TASK run on auricupride (Cu3Au) (remark: not checked against measurements) finished: product ρλ of resistivity and mean free path (constant mean free path) = 8.83 ×10⁻¹⁶ Ω m²
r²SCAN run on intact Ge–Ge bond close to the GeO2/Ge(001) interface, 1.1 Å into the Ge from interface 1, total charge 0, reaction: among the atoms of Ge-Ge + NH3, a step that breaks Ge-Ge, Ge-Ge, Ge-N and N-H and forms Ge-H, Ge-N and Ge-H (remark: one path at one site in one model; not checked against measurements) finished: reaction energy (final less initial state) = 2.60 eV
PBEsol on r2SCAN+rVV10 geometries run on a free-standing (-201) film of 6 cation layers cut from β (C2/m) Ga2O3, indexed on a 12.2 × 3.0 × 5.8 Å cell, 2×1 cell, with 1 NH3 taken up on each face per 45 Å² cell (remark: not checked against measurements) finished: surface energy (mean of both faces, relative to the crystal and free NH3 at 0 K) = 0.52 J/m2, energy relative to the bulk β (C2/m) phase and free NH3 at 0 K = 122.2 meV per cation, energy change from the bare film (per NH3 taken up, negative if favorable) = -1.093 eV
r2SCAN+rVV10 with HSE06 band edges run on rhombohedral Sb2Te3 (R-3m), Mo on Sb's site, in the growth that favours it most, with chemical potentials relative to the elements of -0.48 eV for Mo and 0 eV for Sb (remark: an unsure finite-size correction; not checked against measurements) finished: formation energy with Fermi level at valence band top (charge +3) = 1.56 eV, formation energy with Fermi level at valence band top (charge 0) = 0.85 eV, formation energy with Fermi level in mid gap = 0.85 eV
scalar-relativistic r2SCAN run on isolated system of one neutral xenon atom and one neutral bismuth atom, lowest electronic state found, positive if the Bi end is positive finished: dipole moment (1.5 Å apart) = -3.29 D, dipole moment (1.6 Å apart) = -3.47 D, dipole moment (1.8 Å apart) = -3.61 D, dipole moment (2 Å apart) = -3.54 D, dipole moment (2.2 Å apart) = -3.36 D, dipole moment (2.4 Å apart) = -3.12 D
r2SCAN+rVV10//rev-vdW-DF2 run on NH3* on NH-precovered Ru(0001), 9.8 NH nm⁻², 1.02 nm² cell (remark: the same calculation in rev-vdW-DF2 missed its lab check on clean surfaces; the layer rearranges into a higher form than its reference, and a lower one may exist) finished: adsorption energy (negative if bound) = -0.71 eV, change in adsorption energy from the clean surface (positive if weaker) = 0.59 eV
r2SCAN ΔSCF run on GaN, pair made of substitutional Sn on the Ga site and substitutional O on the N site, charge 0, atom: O with 3 Ga at 1.89 to 1.91 Å, part of the defect (remark: such values missed their lab check) finished: core-level O 1s binding-energy shift (relative to O on N's site at charge +1) = -2.03 eV, initial-state part of the O 1s shift (relative to O on N's site at charge +1) = -2.10 eV, final-state (screening) part of the O 1s shift (relative to O on N's site at charge +1) = 0.07 eV
r²SCAN run on interstitial H in amorphous In-Zn-O with an In/Zn atomic ratio of 1/1, charge -1, as a hydroxyl whose O is bonded to Zn at 1.99 Å, In at 2.20 Å, In at 2.27 Å, with the next O 1.48 Å from H (remark: a learned potential made the glass; this method's wavenumbers just missed their lab check) finished: harmonic O-H stretch wavenumber = 2580 cm-1, O-H bond length = 1.023 Å, Bader charge of H = 0.60 e
transition-state theory on optB88-vdW//r2SCAN+rVV10 run on NH2/NH-terminated amorphous Si3N4 (4.3 NH2/nm², 4.3 NH/nm²), reaction imidazole → N2C3H3* + H* (by N-H scission, opening one of the surface's Si-N bonds), 1.16 nm² cell, gas at 10 Pa (remark: r2SCAN+rVV10 missed its lab check on sticking probabilities; its edge-sharing tetrahedra may be unusually reactive; one patch of a glass that a learned potential made; the product can fall back, so it assumes a further step that takes 1 s; the slab has a lower form) finished: log10 of the net rate per site in s⁻¹, ignoring competing reactions (150 °C) = -4.7, log10 of the net rate per site in s⁻¹, ignoring competing reactions (250 °C) = -6.3, log10 of the net rate per site in s⁻¹, ignoring competing reactions (350 °C) = -7.3, log10 of the net rate per site in s⁻¹, ignoring competing reactions (450 °C) = -8.1
ωB97M-V//ωB97X-D3(BJ) run on gas-phase dissociation SeCl(NMe2)⁺ → SeCl + NMe2⁺ (remark: not checked against measurements; a ground state's spin is unsure; the ion is taken intact, though it has a lower isomer) finished: dissociation energy at 0 K = 2.96 eV
r2SCAN+rVV10 run on clean TiN(100), reaction MoOF4 → MoOF3* + F* at a full inhibitor layer of acetylacetone (enol) (bound by Hacac → C5H7O2* + ½ H2; 3.4 per nm²), less one molecule per cell,, 1.78 nm² cell (remark: not checked against measurements; its electronic state is in doubt) finished: transition-state energy (relative to the separated reactants) = -3.55 eV, shift of the transition-state energy by the inhibitor (inhibited less uninhibited surface, each at its best site) = 0.50 eV, reaction energy (from the separated reactants to the adsorbed products) = -5.45 eV
RPBE + harmonic transition-state theory on rescaled rev-vdW-DF2 geometries and vibrations run on inward hopping of B at the Cu (111) facet, 2.0 B atoms/nm², from its most stable site up to 2.15 Å deep to that 2.15 to 4.3 Å deep (remark: not checked against measurements) finished: log10 of the rate constant in s⁻¹ (200 °C) = 0.7, log10 of the rate constant in s⁻¹ (300 °C) = 2.9, log10 of the rate constant in s⁻¹ (400 °C) = 4.4
B3LYP-D4/C-PCM run on the aqueous cleavage of the Si-O bond of Si-OH at a corner of the cube Si8O12, whose other corners bear H (a cluster model of SiO2) by HF with H3O⁺, 3 further explicit waters, etchant at 1 mol/L, its parts already together, associative path (remark: this method missed its lab check) finished: Gibbs energy rise at 25 °C (between the two points that set ωB97M-V's barrier) = 75.8 kJ/mol
r2SCAN ΔSCF on r2SCAN+rVV10 geometries run on clean m-HfO2(-111), surface O atom (bonded to Hf, and to Cl of the adsorbate; 1.2 Å above the adsorbate-free surface's top heavy atom) beside reacted ClF3 (split into ClF (on O) and 2 × F (on Hf)), coverage 0.76 per nm² (remark: its lab check passed, but had no case like this; other products may be lower) finished: initial-state part of the O 1s shift (relative to the substrate's own line) = 2.46 eV
rev-vdW-DF2//r2SCAN+rVV10 run on α-cristobalite SiO2(101) with 4.9 single Si-OH groups per nm², etch step (*O)3SiF + FNO(g) → (*O)2SiF2 + *ONO (FNO breaking the Si-O back bond), 1.63 nm² cell (remark: r2SCAN+rVV10 missed its lab check on barriers; a lower path may exist) finished: activation barrier (from the adsorbed state) = 0.86 eV, transition-state energy (relative to the separated reactants) = 0.41 eV, reverse barrier = 0.02 eV, overall barrier (largest rise from any state to a later one) = 0.86 eV
optB88-vdW//rev-vdW-DF2 run on Ir(CO)3* → Ir(CO)2* + CO* on Al/Ir-terminated IrAl(110) (remark: the same calculation in rev-vdW-DF2 missed its lab check) finished: activation barrier from the adsorbed reactant = 0.11 eV
transition-state theory on rev-vdW-DF2//r2SCAN+rVV10 run on W(110), with half a layer of O in threefold hollows (2×1), H2 adsorbed, 1.13 nm² cell, gas at 10 Pa (remark: not checked against measurements) finished: log10 of the equilibrium fractional coverage by the intact molecule, ignoring reactions (250 °C) = -6.6
optB88-vdW//r2SCAN+rVV10 run on bare molybdenum(110), reaction SiMe2(nBu)(NMe2) → C8H20NSi* + H* (by C-H scission; SiMe2(nBu)(NMe2) = butyl(dimethylamino)dimethylsilane), 1.12 nm² cell (remark: not checked against measurements) finished: reaction energy (from the separated reactants to the adsorbed products, with the surface annealed) = -2.29 eV
PBEsol on r2SCAN geometries run on TaB2 (P6/mmm, No. 191), substitutional Cu on the Ta site (remark: not checked against measurements) finished: solution energy (against bulk Cu and bulk Ta) = 2.32 eV
B2GP-PLYP-D3(BJ)//ωB97X-D3(BJ) run on the gas-phase dissociative electron attachment e⁻ + Ru(iPrCp) → Ru + iPrCp⁻ (remark: not checked against measurements; an atom's spin-orbit lowering may be too small) finished: thermochemical threshold energy at 0 K = 1.70 eV
B2GP-PLYP-D3(BJ)//ωB97X-D3(BJ) run on gas-phase reaction e + CdF → F⁺ + Cd + 2e (remark: not checked against measurements) finished: thermochemical threshold energy at 0 K = 19.83 eV
optB88-vdW//rev-vdW-DF2 run on N(CH3)2 group transfer from adsorbed Al(N(CH3)2)F2 to the Al-terminated RuAl(100) surface leaving adsorbed AlF2 (remark: this method puts whole depositions too far uphill) finished: reaction energy (each species adsorbed separately) = 1.02 eV
r²SCAN run on a-InGaO (In:Ga = 1:5), O atom (bonded to 4 Ga at 1.88 to 2.30 Å), defect-free, quenched sample 1 (remark: such values missed their lab check; a learned potential made the glass) finished: quadrupole coupling C_Q of ¹⁷O = -4.06 MHz, field-gradient asymmetry η = 0.45
PBEsol run on Cl replacing Cu at the (101)[010] STGB in θ-CuAl2, one solute atom per 0.92 nm² (remark: not checked against measurements; a lower structure of the clean boundary exists; the solute relaxes over 1 Å off that site) finished: segregation energy from a substitutional site in bulk CuAl2 (negative if bound) (most stable site) = -1.01 eV